With GGA-PBEsol, we obtain for trigonal AcRuCoO6 (space group No. 163) a volume of 12.9 Å³/atom.
Calculations on trigonal Ba3Mn2FeO9 (space group No. 156) with MACE-MPA-0 (machine-learned potential) (remark: doubtful) yield an elastic constant C44 of 63.34 GPa, a Poisson's ratio (Hill average) of 0.245, a longitudinal speed of sound in a polycrystal of 5.820 km/s, a transverse speed of sound in a polycrystal of 3.381 km/s and an elastic Debye temperature of 474.9 K.
With GGA-PBEsol, we obtain for monoclinic SrMg2NiF8 (space group No. 10) (spiral magnetic structure, 120° turn angle) a largest spin moment on one atom of 1.652 μB and an energy relative to the parallel start of -0.619 meV per Ni atom.
With r2SCAN+D3(BJ), we obtain for tetragonal Ca7Bi3O2 (space group No. 139) (+2.4% biaxial (001) strain at constant perpendicular cell length) a computed band gap of 0.00 eV.
With GGA-PBEsol, we obtain for trigonal ScTi3Bi2P2 (space group No. 164) (ordered P3m1 structure with 2% unlike-atom pairs) (remark: doubtful: a label or description may not fit the structure that was computed) a formation energy of -0.91 eV/atom.
Calculations on cubic Hf4GaSe8 (space group No. 216) with HSE12 yield a volume of 23.8 Å³/atom.
With GGA-PBEsol, we obtain for rhombohedral CoFe6 (space group No. 166) (keeping the CoCu6 lattice) a density of states within about 0.2 eV of the Fermi level of 1.625 states/eV per atom, a spin polarisation near the Fermi level of -6.61 % and a largest spin moment on one atom of 2.369 μB.
Calculations on cubic HfGaIr2 (space group No. 225) with HSE03 yield a computed band gap of 0.00 eV.
Calculations on hexagonal RuAl3 (space group No. 194) (-2% (11-20) biaxial strain) with r2SCAN+rVV10 yield a computed band gap of 0.00 eV.
With GGA-PBEsol, we obtain for Co7Al (space group Fm-3m) (+0.75% biaxial strain in the (001) plane) a magnetic moment of 1.19 μB/atom.
With r²SCAN, we obtain for MoCu3S4 (space group P-43m) a density of states within about 0.2 eV of the Fermi level of 0.518 states/eV per atom, a spin polarisation near the Fermi level of 99.30 %, a shear modulus (Hill average) of 18.73 GPa, a Young's modulus (Hill average) of 48.88 GPa, an elastic constant C11 of 66.48 GPa and an elastic constant C12 of 29.34 GPa.
With WC, we obtain for Al4Ti3O12 (space group R-3) (remark: doubtful: it includes the strain energy of another functional's geometry) a formation energy of -3.13 eV/atom.